PET-MAD-S 1.6 (machine-learned potential) gives MgSe₂Zn (R3̄m, No. 166) a C44 of 29.59 GPa, a Hill-averaged Poisson ratio of 0.307, a polycrystalline longitudinal sound velocity of 4.671 km s⁻¹, a polycrystalline transverse sound velocity of 2.466 km s⁻¹ and a Debye temperature (elastic) of 303.7 K. EAM (force field) predicts that AgAl3 (I4/mmm) has a C44 of 31.94 GPa, a Hill-averaged Poisson ratio of 0.374, a polycrystalline longitudinal sound velocity of 5.300 km s⁻¹, a polycrystalline transverse sound velocity of 2.381 km s⁻¹ and a Debye temperature (elastic) of 312.6 K. PET-OMAD-S (machine-learned potential) predicts that ZrGeO4 (I41/a) has a C44 of 73.63 GPa, a Hill-averaged Poisson ratio of 0.319, a polycrystalline longitudinal sound velocity of 7.452 km s⁻¹, a polycrystalline transverse sound velocity of 3.840 km s⁻¹ and a Debye temperature (elastic) of 586.7 K. PBEsol gives wurtzite HgS (P63mc) a C44 of 13.19 GPa, a Hill-averaged Poisson ratio of 0.379, a polycrystalline longitudinal sound velocity of 3.264 km s⁻¹, a polycrystalline transverse sound velocity of 1.440 km s⁻¹ and a Debye temperature (elastic) of 164.3 K. Experimentally, HgS (cinnabar, P3121) has a longitudinal speed of sound of 2.4 km/s and a transverse speed of sound of 1.27 km/s. Experimentally, HgS (phase not stated) has a Debye temperature of 152 K (calorimetric, extrapolated to 0 K). PBEsol predicts that HfPdSi (F-43m) has a C44 of 83.59 GPa, a Hill-averaged Poisson ratio of 0.321, a polycrystalline longitudinal sound velocity of 5.061 km s⁻¹, a polycrystalline transverse sound velocity of 2.596 km s⁻¹ and a Debye temperature (elastic) of 330.4 K. PET-OMat-S+D3(BJ) (machine-learned potential) predicts that HgSeTe₂Zn₂ (I4̄m2, No. 119) has a C44 of 27.63 GPa, a Hill-averaged Poisson ratio of 0.323, a polycrystalline longitudinal sound velocity of 3.402 km s⁻¹, a polycrystalline transverse sound velocity of 1.741 km s⁻¹ and a Debye temperature (elastic) of 190.3 K. PET-OMAD-S (machine-learned potential) gives BInP₂ (R3m, No. 160) a C44 of 45.21 GPa, a Hill-averaged Poisson ratio of 0.283, an empirical-model Hv of 6.707 GPa, a polycrystalline longitudinal sound velocity of 5.784 km s⁻¹, a polycrystalline transverse sound velocity of 3.180 km s⁻¹ and a Debye temperature (elastic) of 404.7 K. SevenNet-0 (machine-learned potential) predicts that AgCuTi2 (P3m1) has a C44 of 29.66 GPa, a Hill-averaged Poisson ratio of 0.426, a polycrystalline longitudinal sound velocity of 4.406 km s⁻¹, a polycrystalline transverse sound velocity of 1.585 km s⁻¹ and a Debye temperature (elastic) of 211.2 K. PET-OMAD-S (machine-learned potential) gives Ge₂TaZr (R3̄m, No. 166) a C44 of 102.6 GPa, a Hill-averaged Poisson ratio of 0.318, a polycrystalline longitudinal sound velocity of 4.783 km s⁻¹, a polycrystalline transverse sound velocity of 2.472 km s⁻¹ and a Debye temperature (elastic) of 311.2 K. PBEsol gives body-centered cubic K a C44 of 2.91 GPa and a Hill-averaged Poisson ratio of 0.339. When K (Im-3m) is measured, the C44 is 1.9 GPa (bcc, 298 K) and the Poisson's ratio is 0.35 (bcc, polycrystal, derived from measured elastic moduli). PET-OMAD-S (machine-learned potential) gives ilmenite CdSnO3 (R-3) a C44 of 27.74 GPa, a maximum phonon frequency at Γ (simulation cell) of 588.2 cm-1, a Hill-averaged Poisson ratio of 0.365, a polycrystalline longitudinal sound velocity of 5.216 km s⁻¹, a polycrystalline transverse sound velocity of 2.406 km s⁻¹ and a Debye temperature (elastic) of 343.1 K. In the lab, CdSnO3 (perovskite structure, Pnma) shows a longitudinal speed of sound of 6.33 km/s (polycrystal) and a transverse speed of sound of 3.38 km/s (polycrystal). PET-OMAD-S (machine-learned potential) predicts that AlN (under an applied pressure of 5 GPa) has a C44 of 106.3 GPa, a Hill-averaged Poisson ratio of 0.267, a polycrystalline longitudinal sound velocity of 10.62 km s⁻¹, a polycrystalline transverse sound velocity of 5.986 km s⁻¹ and a Debye temperature (elastic) of 913.8 K. In experiments on AlN (P63mc) at ambient pressure, the longitudinal speed of sound is 10800 m/s and the Debye temperature is 950 K. In experiments on AlN (hexagonal, P63mc) at ambient pressure, the C44 is 118 GPa (single crystal, 298 K) and the Poisson's ratio is 0.25 (ceramic). In experiments on AlN (wurtzite, P63mc) at ambient pressure, the transverse speed of sound is 6333 m/s.